At the r²SCAN level, CsBaBi (Pnma) shows an electronic permittivity by r2SCAN of 6.89.